Simulation summary

- Si–N bond cleavage in the silicon nitride cluster model Si(OH)3-NHSi(OH)3 by F⁻ with NH4⁺ in aqueous solution, 3 additional explicit water molecules, 1 M preassociated etchant, associative pathway: ωB97M-V/SMD//B3LYP-D4 (remark: this method missed its lab check; the change with temperature is unreliable; ωB97M-V's Si-N barriers are far below those from measured etch rates) Gibbs free energy barrier at 80 °C (largest rise from the reactants or any preceding minimum) 47.8 kJ/mol, log10 of the reaction rate per bond in 1/s from the Eyring equation at 80 °C with the preassociated etchant complex at 1 M 5.8
- H3PO4-mediated Ge–O cleavage of Ge(OH)3-OSiH3 in water (cluster model for the oxide of SiGe), no extra explicit H2O, [etchant] = 1 M, associative mechanism: ωB97M-V/SMD//B3LYP-D4 (remark: this method missed its lab check; the change with temperature is unreliable) Gibbs free energy barrier at 80 °C (largest rise from the reactants or any preceding minimum) 55.4 kJ/mol, log10 of the Eyring rate constant per bond (s⁻¹) at 80 °C and 1 M etchant 4.7, Gibbs free energy barrier at 160 °C (largest rise from the reactants or any preceding minimum) 71.6 kJ/mol, log10 of the Eyring rate constant per bond (s⁻¹) at 160 °C and 1 M etchant 4.3